Computed values

- NPbZr2 (P6_3/mmc): r2SCAN shear modulus μ 62 GPa, Young modulus 162 GPa
- BiGePr(0 2 1) (Cmcm): r2SCAN+rVV10 surface energy per unit area 0.80 J/m2
- hexagonal B2Hf(10-11): r2SCAN work function Φ 4.28 eV [experiment: B2Hf (P6/mmm): work function 3.6 eV (298 K)]
- BaNb2O6Ta2 (P4/mmm): r2SCAN magnetic moment 0.00 μB/atom
- GaRhTa(10-13) (P6_3/mmc): r2SCAN surface energy per unit area 2.03 J/m2
- Ti3Ta2C4 (C2/m): PBEsol mass density 8.95 g/cm³, ΔE vs. competing phases 1 meV atom⁻¹, DOS(EF) 0.27 per eV per atom
- Bi2S2Se (R-3m): the study of doping limits (r2SCAN+rVV10, against HSE06's band edges) n-type dopability limit below the conduction-band minimum (CBM) -0.18 eV, p-type pinning energy relative to the VBM 0.37 eV, higher of the two doping limits, each measured into the gap from its band edge 0.37 eV
- Y6WO12 (R-3): a search for surface states (r2SCAN) calculated extent of unoccupied surface states into the band gap 0.04 eV, calculated extension of filled surface states into the gap from the valence band edge 0.19 eV, calculated combined extension of occupied and unoccupied surface states into the gap 0.23 eV
- InRhSc (P-62m): r2SCAN+rVV10 bulk modulus B 123 GPa
- Fe9O10 (P-1): r2SCAN+U atomic volume 10.4 Å³ per atom
- NaSe4Tb3 (Pm-3m): r2SCAN+rVV10 mass density 7.09 g/cm³, ΔE vs. competing phases -1 meV atom⁻¹, DOS(EF) 0.22 per eV per atom
- Pb4Sb2Te2S5 (R-3m): r2SCAN+rVV10 shear modulus μ 24 GPa, Young modulus 61 GPa